First-principles data

formula & case & functional & remark & result \\
\hline
interstitial O in a stack of monoclinic HfO2(001) between TaN(001) electrodes & 2.0 Å from the electrode's outer plane at interface 2, 7.5×10¹³ per cm² & DFT-r2SCAN & one site in one model; not checked against measurements & formation energy with the electron reservoir at the electrode Fermi level and O2 molecules as the atomic reservoir -5.98 eV \\
interstitial O in a heterostructure of monoclinic HfO2(001) between Ti3AlC(001) electrodes & 2.1 Å from the outermost electrode layer at interface 2, areal density 7.5×10¹³ cm⁻² & DFT-PBEsol & one site in one model; includes a wider rearrangement of the stack; not checked against measurements & formation energy with the electron reservoir at the electrode Fermi level and O2 molecules as the atomic reservoir -5.36 eV \\
O vacancy in an m-HfO2(010) stack contacted on both sides by W(110) electrodes & in the m-HfO2 dielectric, 4.2 Å from the terminating plane of the electrode at interface 1, first shell of 3 Hf, density per area 9.4×10¹³ cm⁻² & DFT-r2SCAN & one site in one model; not checked against measurements & formation energy with the electron reservoir at the electrode Fermi level and O2 molecules as the atomic reservoir 6.52 eV; O scavenging energy, site to electrode interstitial (negative if favorable) 6.81 eV; O transfer energy from this site to the nearer interface (negative = favourable) 1.45 eV \\
oxygen interstitial in an amorphous HfO2 capacitor stack with TiN(001) electrodes and 5.2 additional O atoms per nm² & 9.4 Å from the electrode surface plane at interface 2, inside amorphous HfO2, 8.6×10¹³ cm⁻² & DFT-HSE06 & one site in one model; includes a wider rearrangement of the stack; a lone defect's would differ; only one void was searched; not checked against measurements & formation energy with the electron reservoir at the electrode Fermi level and O2 molecules as the atomic reservoir -0.60 eV \\
substitutional F at the O site in amorphous HfO2 between two Pt(111) electrodes & 9.0 angstrom from the electrode's outer atomic plane at interface no. 1, inside non-crystalline HfO2, bonding partners 4 Hf, 9.9×10¹³ per square centimetre & LAK & one site in one model; includes a wider rearrangement of the stack; run without spin; not checked against measurements & defect formation energy at the electrode Fermi level, referenced to F2 and O2 molecules -1.09 eV \\
Si on Zr's site in a stack of orthorhombic Hf0.5Zr0.5O2 between TiN(111) electrodes with 5.6 more O per nm² & 3.2 Å from the electrode's outer plane at interface 2, in the orthorhombic Hf0.5Zr0.5O2, at a site bonded to 6 O, 6.3×10¹³ per cm² & DFT-r2SCAN & one site in one model; not checked against measurements & formation energy at the electrode Fermi level, referenced to Si and hcp Zr 2.52 eV \\
N on O's site in a stack of orthorhombic Hf0.5Zr0.5O2 between W(001) electrodes with 6.0 more O per nm² & 1.3 Å from the electrode's outer plane at interface 2, at a site bonded to 1 Hf + 2 W, 7.5×10¹³ per cm² & DFT-HSE06 & one site in one model; not checked against measurements & defect formation energy at the electrode Fermi level, referenced to N2 and O2 molecules 2.85 eV \\
oxygen interstitial in an amorphous SiO2 capacitor stack with TiN(001) electrodes and 1.7 additional O atoms per nm² & 1.8 Å from the outermost electrode layer at interface 2, areal density 8.6×10¹³ cm⁻² & DFT-PBEsol & one site in one model; not checked against measurements & formation energy with the electron reservoir at the electrode Fermi level and O2 molecules as the atomic reservoir -3.86 eV \\
Cl on O's site in a stack of amorphous SiO2 between Mo(110) electrodes with 1.8 more O per nm² & 8.7 angstrom from the electrode's outer atomic plane at interface no. 1, inside non-crystalline SiO2, bonding partners 2 Si, 8.9×10¹³ per square centimetre & DFT-r2SCAN & one site in one model; the defect moves or rebonds away from this site; includes a wider rearrangement of the stack; a lone defect's would differ; not checked against measurements & defect formation energy at the electrode Fermi level, referenced to Cl2 and O2 molecules 5.05 eV \\
interstitial F in a heterostructure of monoclinic ZrO2(010) between TiN(001) electrodes carrying 5.5 extra O per square nanometre & in monoclinic ZrO2, 10.8 Å from the outermost electrode plane at interface 1, 9.2×10¹³ cm⁻² & DFT-HSE06 & one site in one model; only one void was searched; not checked against measurements & formation energy with the electron reservoir at the electrode Fermi level and F2 molecules as the atomic reservoir -2.08 eV \\
Si site occupied by La in a stack of amorphous SiO2 between two W(110) contacts with an extra 1.8 O per nm² & 3.0 Å from the electrode's outer plane at interface 1, at a site bonded to 4 O, 8.8×10¹³ per cm² & DFT-HSE06 & one site in one model; the defect moves or rebonds away from this site; includes another atom's leaving its site; a hybrid's energy for a metal is a doubtful reference; not checked against measurements & formation energy at the electrode's Fermi level (against double hcp La and Si) -3.13 eV \\
H_O substitution in the TiN(001)/amorphous Al2O3/TiN(001) sandwich & 1.9 Å from the terminating plane of the electrode at interface 1, local bonding 3 Al + 1 Ti, density per area 8.6×10¹³ cm⁻² & DFT-r2SCAN & one site in one model; includes another atom's leaving its site; includes a wider rearrangement of the stack; not checked against measurements & defect formation energy at the electrode Fermi level, referenced to H2 and O2 molecules 6.07 eV \\
interstitial O in a stack of amorphous SiO2 between Ru(0001) electrodes with 1.1 more O per nm² & 1.2 Å from the electrode's outer plane at interface 1, 10.5×10¹³ per cm² & DFT-r2SCAN & one site in one model; not checked against measurements & formation energy with the electron reservoir at the electrode Fermi level and O2 molecules as the atomic reservoir -3.20 eV \\
N on O's site in a stack of amorphous Al2O3 between Mo(110) electrodes with 6.2 more O per nm² & 5.2 angstrom from the electrode's outer atomic plane at interface no. 1, inside non-crystalline Al2O3, bonding partners 3 Al, 8.9×10¹³ per square centimetre & LAK & one site in one model; not checked against measurements & defect formation energy at the electrode Fermi level, referenced to N2 and O2 molecules 4.06 eV \\
interstitial O in a stack of amorphous Al2O3 between W(110) electrodes & 2.2 Å from the electrode's outer plane at interface 1, 8.8×10¹³ per cm² & DFT-HSE06 & one site in one model; includes a wider rearrangement of the stack; not checked against measurements & formation energy with the electron reservoir at the electrode Fermi level and O2 molecules as the atomic reservoir -4.66 eV \\
interstitial O in a stack of amorphous SiO2 between Pt(111) electrodes & 2.0 Å from the electrode's outer plane at interface 1, 9.9×10¹³ per cm² & DFT-PBEsol & one site in one model; not checked against measurements & formation energy with the electron reservoir at the electrode Fermi level and O2 molecules as the atomic reservoir -1.66 eV \\
V_O defect in a stack of a-HfO2 sandwiched between Ru(0001) electrodes & 2.2 Å from the terminating plane of the electrode at interface 1, local bonding 3 Hf + 1 Ru, density per area 10.5×10¹³ cm⁻² & DFT-r2SCAN & one site in one model; includes a wider rearrangement of the stack; not checked against measurements & formation energy with the electron reservoir at the electrode Fermi level and O2 molecules as the atomic reservoir 3.97 eV; O scavenging energy, site to electrode interstitial (negative if favorable) 4.88 eV; O transfer energy from this site to the nearer interface (negative = favourable) 0.32 eV \\
interstitial H in a stack of amorphous HfO2 and amorphous SiO2 between TiN(001) electrodes with 1.7 more O per nm² & 10.9 Å from the electrode's outer plane at interface 1 (with the amorphous HfO2) and 1.4 Å from the boundary between the oxides, in the amorphous HfO2, 8.6×10¹³ per cm² & LAK & one site in one model; includes a wider rearrangement of the stack; only one void was searched; not checked against measurements & formation energy with the electron reservoir at the electrode Fermi level and H2 molecules as the atomic reservoir 0.37 eV \\
interstitial O in a stack of monoclinic HfO2(010) between Mo(110) electrodes & 1.5 Å from the electrode's outer plane at interface 1, 9.4×10¹³ per cm² & DFT-r2SCAN & one site in one model; not checked against measurements & formation energy with the electron reservoir at the electrode Fermi level and O2 molecules as the atomic reservoir -4.68 eV \\